Computed values

Q: What does r2SCAN meta-GGA give for Rh(Ru) Σ11 (113)/[1-10] symmetric tilt grain boundary, fcc Rh host with Ru at the boundary (preferred segregation site, areal solute density 1/0.84 nm⁻²)?
A: The shortest Ru-Rh distance from the solute is 2.62 Å, the net Bader charge of the Ru solute is 0.24 e and the V_Vor(Ru solute) is 13.5 Å³.